Within RPBE//PBE0-D3(BJ), the gas-phase reaction Al(C2H5)Br2 → AlHBr2 + C2H4 (remark: the same calculation in ωB97M-V missed its lab check on main-group barriers) is found to have a single-step activation enthalpy at 298 K of 139.6 kJ mol⁻¹. the aqueous half-reaction [MoOF4(H2O)] + H⁺ + e⁻ ⇌ [MoOF3(HF)(H2O)] was studied in PBE0-D3(BJ)/SMD//B3LYP-D4 with no outer waters (remark: the same calculation in ωB97M-V/SMD missed its lab check; the method's mean absolute error on like measurements is 0.38 V), where its standard redox potential (vs. SHE) equals 0.33 V. Within ωB97M-V//ωB97X-D3(BJ), the gas-phase dissociative ionization e⁻ + InMe(NH2) → InMe + NH2⁺ + 2 e⁻ (remark: not checked against measurements) is found to have a thermochemical threshold E_th(0 K) of 12.75 eV. Within DFT-HSE06, an antimony atom occupying a gallium lattice site (Sb_Ga) in gallium monoarsenide is found to have a closest antimony–arsenic distance, charge state +2 of 2.59 Å, a displacement of Sb from the lattice site in charge state +2 of 0.04 Å, a closest antimony–arsenic distance, charge state +1 of 2.63 Å, a displacement of Sb from the lattice site in charge state +1 of 0.09 Å, a closest antimony–arsenic distance, charge state 0 of 2.63 Å and a displacement of Sb from the lattice site in charge state 0 of 0.73 Å. A Ga atom (bonded to 5 O; 3.72 Å from the defect) at an O vacancy holding one H (charge -1; as H on metal; the missing O was bonded to 3 Ga; nearest metals Ga at 2.1 Å, Ga at 2.2 Å, Ga at 2.3 Å, Ga at 3.1 Å and Ga at 3.7 Å) in amorphous In-Ga oxide (In:Ga = 1:5) was studied in DFT-r2SCAN (remark: not checked against measurements; a learned potential made the glass; metals trap two of the electrons, and in HSE06 such forms are almost never as stable as charge +1; includes a lasting rearrangement of the glass; without the cell's charged background, about 0.2 eV higher per unit of positive charge; with the core hole its sign may differ), where its initial-state contribution to the Ga 1s binding energy shift from the average over Ga atoms in the defect-free film equals -0.21 eV and its Ga 1s binding energy shift without final-state effects, relative to the same atom in the absence of the defect equals -0.07 eV. Within ωB97X-D3(BJ), gaseous Ta(NtBu)F3⁺ (doublet, cation of: (tert-butylimido)trifluorotantalum) is found to have a Hirshfeld charge of the tantalum atom of 1.15 e, a tert-butylimide ligand charge (Hirshfeld) of 0.30 e, a net charge on each F atom from Hirshfeld population analysis of -0.15 e, a net Hirshfeld spin population at the Ta site of 0.13, a Hirshfeld spin on the t-butylimido ligand of 0.83 and an integrated spin density on each F atom (Hirshfeld partitioning) of 0.01. Within r²SCAN on r²SCAN+rVV10 geometries, a surface N atom (bonded to 4 Si; 4.0 Å below the adsorbate-free surface's top heavy atom) beside reacted NF3 (split into N2 (with N from the slab, with no bond to the surface), 2 × F (on Si) and HF (with H from the slab, with no bond to the surface)) on amorphous Si3N4 slab terminated by NH2 (4.3 nm⁻²) and NH (4.3 nm⁻²) (coverage 0.86 per nm²) (remark: one small patch, and a learned potential made the glass; the surface is metastable, as it has a lower form; other products may be lower) is found to have a ground-state QTAIM charge of N of -2.36 e and a q_Bader(N) with the core hole (hole charge included) of -1.78 e. An O atom (bonded to 4 In; 3.50 Å from the defect) at interstitial H (charge +1; as a hydroxyl; nearest metals In at 2.6 Å, In at 2.7 Å, In at 2.8 Å, In at 2.9 Å and In at 3.1 Å) in amorphous In2O3 (a-In2O3) was studied in DFT-r2SCAN (remark: such values missed their lab check; a learned potential made the glass), where its oxygen-17 quadrupolar coupling C_Q equals -1.93 MHz and its electric field gradient asymmetry parameter equals 0.61.